First-principles data

According to r²SCAN+rVV10, SrZrBi2 intermetallic [R-3m] has a wavelength of the reflectance dip of 570 nm and a dip reflectivity R_dip of 32 %.
According to r2SCAN, Li4GeRuO6 [C2] has a computed band gap of 0.21 eV.
At the r²SCAN+rVV10 level, C14H16MnN2O6 [P2_1/c] shows a formation energy from the elements of -0.45 eV/atom.
According to r2SCAN, Mg5Zn2 [C2/c] has a ρλ along the worst axis of 17.1 ×10⁻¹⁶ Ω m².
At the HSE06 level, BaO (barium oxide) [P6_3/mmc] shows a computed min. direct gap of 3.68 eV and a computed band gap in the presence of spin-orbit coupling of 3.63 eV. When BaO (NaCl type, Fm-3m) is measured, the smallest direct gap is 3.98 eV (single crystal, 2 K, direct gap at X point). When BaO (rocksalt, Fm-3m) is measured, the band gap is 4.0 eV.
At the r²SCAN+rVV10 shifted to the HSE06 gap level, Ga2Ag2Te3S [C2] shows a computed onset–gap separation (E_onset − E_gap) of 0.18 eV, an optical absorption edge at 10 μm⁻¹ (direct transitions only) of 2.46 eV, an α at 589 nm (direct transitions only) of 4.8 per μm and an ideal solar cell efficiency η (thickness L = 0.5 μm, direct absorption) of 27.7 %.
According to r2SCAN, CaAgScS3 (calcium silver scandium sulfide) [P2_1/m] has a C11 of 96.8 GPa, a C12 of 31.5 GPa, a C13 of 47.7 GPa, a C22 of 134 GPa, a C23 of 45.6 GPa and a C33 of 80.9 GPa.
According to r2SCAN, GdNiIn2 intermetallic [Cmcm] has a site-resolved magnetic moment (Gd) of 7.14 Bohr magnetons and a site-resolved magnetic moment (Ni) of -0.11 Bohr magnetons.
According to r2SCAN, Ti4Nb2In3C3 (titanium niobium indium carbide) [C2/c] has an ωp of 2.49 eV, a square root of the mean-square Fermi velocity of 2.92 ×10⁵ m/s, an interconnect figure of merit ρλ of 25.4 ×10⁻¹⁶ Ω m², a minimum plasma frequency of 2.00 eV, a largest intraband plasma frequency of 2.71 eV and a ρλ product along the best axis of 21.6 ×10⁻¹⁶ Ω m².
According to r²SCAN+rVV10 shifted to the HSE06 gap, Nd3AlS6 (neodymium aluminum sulfide) [Cmc2_1] has a real part of the refractive index for E ∥ a at 589 nm of 2.54, a n (E ∥ b, λ = 589 nm) of 2.48 and a refractive index nc at 589 nm of 2.52.
At the r2SCAN level, YZrCu4Si4 (yttrium zirconium copper silicide) [P4/mmm] shows a ρλ along the worst axis of 21.1 ×10⁻¹⁶ Ω m².
According to r²SCAN with spin–orbit coupling, RbMgZnBr5 (rubidium magnesium zinc bromide) [C2/c] has an energy separation of the spin-split valence bands of 0.00 meV, a valence-band spin-splitting coefficient α of 0.00 eV Å, a spin splitting ΔCB of 0.00 meV and a conduction-band spin-splitting constant α of 0.00 eV Å.
At the r2SCAN level, La2Ni3ZnGe4 (lanthanum nickel zinc germanide) [P-4m2] shows a Re(ε) at 633 nm of 2.5 and an imaginary permittivity ε″ at 633 nm of 13.
According to r2SCAN, Mg2TaNb3N6 (magnesium tantalum niobium nitride) [C2/m] has a minimum Mg–N interatomic distance of 2.12 Å, a minimum Ta–N interatomic distance of 2.12 Å and a minimum Nb–N interatomic distance of 2.15 Å.
At the r2SCAN level, PaRuZn2 intermetallic [P2_1/m] shows a Pa 6d PDOS at EF (states/eV/Pa atom) of 0.40, a Pa 5f PDOS at EF (states/eV/Pa atom) of 0.71, a Ru 4d PDOS at EF (states/eV/Ru atom) of 0.23 and a Zn 3d PDOS at EF (states/eV/Zn atom) of 0.006.
At the r²SCAN+rVV10 level, Zr3SeCl7 [P3m1] shows a largest magnetic moment from the spin density integrated over an atomic sphere of 0.49 Bohr magnetons.